When Ca7Mo4O19 in C2/m is calculated with a calculation of effective masses (r2SCAN on HSE06's structure, without spin-orbit coupling), the holes' distance to the next band at their edge is 0.13 eV.
When AlSiCN in P3m1 is calculated with a calculation of effective masses (r2SCAN on HSE06's structure, without spin-orbit coupling), the holes' distance to the next band at their edge is 0.00 eV.
We ran a calculation of effective masses (r2SCAN on HSE06's structure, without spin-orbit coupling) on Ga2AlAsTe3 in Cm and found that its holes' distance to the next band at their edge is 0.74 eV.
We ran a calculation of effective masses (r2SCAN on HSE06's structure, without spin-orbit coupling) on Hf2(CN2)N2 in P-3m1 and found that its holes' distance to the next band at their edge is 0.78 eV.
We ran a calculation of effective masses (r2SCAN on HSE06's structure, without spin-orbit coupling) on Ca4Bi2O9 in P-3c1 and found that its holes' distance to the next band at their edge is 0.11 eV.
When MgHg2CdSe4 in I-42m is calculated with a calculation of effective masses (r2SCAN on HSE06's structure, without spin-orbit coupling), the holes' distance to the next band at their edge is 0.00 eV.
When TiSn3O8 in Immm is calculated with a calculation of effective masses (r2SCAN on HSE06's structure, without spin-orbit coupling), the holes' distance to the next band at their edge is 0.69 eV.
When orthorhombic BiTaO4 is calculated with a calculation of effective masses (r2SCAN on HSE06's structure, without spin-orbit coupling), the holes' distance to the next band at their edge is 0.07 eV.
We ran r2SCAN+rVV10 on SrSbO2Cl in Cmcm and found that its holes' distance to the next band at their edge is 1.29 eV, its holes' least distance to the next band, among the states near their edge is 1.05 eV and its distance from the holes' edge to the other spin's is 0.00 eV.
When ordered Mg0.25Zn0.75Te in I-42m is calculated with a calculation of effective masses (r2SCAN on HSE06's structure, without spin-orbit coupling), the holes' distance to the next band at their edge is 0.00 eV.
We ran a calculation of effective masses (r2SCAN on HSE06's structure, without spin-orbit coupling) on MgGa2SnN4 in Pmn21 and found that its holes' distance to the next band at their edge is 0.03 eV.
When Bi2Ge2O7 in C2/m is calculated with a calculation of effective masses (r2SCAN on HSE06's structure, without spin-orbit coupling), the holes' distance to the next band at their edge is 1.37 eV.
When Mg3ZnS4 in P-43m is calculated with a calculation of effective masses (r2SCAN on HSE06's structure, without spin-orbit coupling), the holes' distance to the next band at their edge is 0.00 eV.
When MgGaAlTe4 in I-4 is calculated with a calculation of effective masses (r2SCAN on HSE06's structure, without spin-orbit coupling), the holes' distance to the next band at their edge is 0.00 eV.
When Mg3SeS2 in P-3m1 is calculated with a calculation of effective masses (r2SCAN on HSE06's structure, without spin-orbit coupling), the holes' distance to the next band at their edge is 0.00 eV.
When ordered Mg0.6Hg0.4Se in I-4m2 is calculated with a calculation of effective masses (r2SCAN on HSE06's structure, without spin-orbit coupling), the holes' distance to the next band at their edge is 0.00 eV.
We ran a calculation of effective masses (r2SCAN on HSE06's structure, without spin-orbit coupling) on rutile-type ZrO2 in P42/mnm and found that its holes' distance to the next band at their edge is 0.55 eV.
When B20 RuGe is calculated with a calculation of effective masses (r2SCAN on HSE06's structure, without spin-orbit coupling), the holes' distance to the next band at their edge is 0.37 eV.
When GaCl2 in Pnna is calculated with a calculation of effective masses (r2SCAN on HSE06's structure, without spin-orbit coupling), the holes' distance to the next band at their edge is 0.07 eV.
When InAlSeS2 in Cmc21 is calculated with a calculation of effective masses (r2SCAN on HSE06's structure, without spin-orbit coupling), the holes' distance to the next band at their edge is 0.30 eV.
When Bi14WO24 in P1 is calculated with a calculation of effective masses (r2SCAN on HSE06's structure, without spin-orbit coupling), the holes' distance to the next band at their edge is 0.10 eV.
When BiNbO4 in Pnna is calculated with a calculation of effective masses (r2SCAN on HSE06's structure, without spin-orbit coupling), the holes' distance to the next band at their edge is 0.11 eV.
We ran a calculation of effective masses (r2SCAN on HSE06's structure, without spin-orbit coupling) on Sr2Ge3O8 in C2/m and found that its holes' distance to the next band at their edge is 0.36 eV.
We ran a calculation of effective masses (r2SCAN on HSE06+D3's structure, without spin-orbit coupling) on GaS in R-3m and found that its holes' distance to the next band at their edge is 1.70 eV.